Crystal; Functional; Remark; G_ads (harmonic), 10 Pa, 200 °C [eV]; G_ads (harmonic), 10 Pa, 300 °C [eV]; G_ads (harmonic), 10 Pa, 400 °C [eV]
P(CH3)3 on Al/Cu-terminated η2-CuAl(001) (axis setting b < c < a); RPBE//rev-vdW-DF2; the same calculation in rev-vdW-DF2 missed its lab check on binding energies; 0.62; 0.86; 1.10
Al(N(CH3)2)2Cp adsorbed on Al-terminated Ni2Al3(10-11); optB88-vdW//rev-vdW-DF2; "the same calculation in rev-vdW-DF2 missed its lab check on binding energies; an adsorbate's ring lies on the surface, and has nearly left its metal"; -1.64; -1.27; -0.90
SiCl3OC(CH3)(CHC(CH3)(O)) adsorbed on Ni/Si-terminated NiSi(010) (axes b < a < c); optB88-vdW//rev-vdW-DF2; "the same calculation in rev-vdW-DF2 missed its lab check on binding energies; a lower, chelated state may have been missed"; -0.92; -0.59; -0.26
N(CH3)3 adsorbed on the Al/Ru-terminated RuAl(110) surface; rev-vdW-DF2; this method missed its lab check on binding energies; 0.19; 0.44; 0.69
adsorbed O2 on Al-terminated NiAl(100); RPBE//rev-vdW-DF2; "the same calculation in rev-vdW-DF2 missed its lab check on binding energies; some starts fell apart, so it may be short-lived"; -2.11; -1.87; -1.64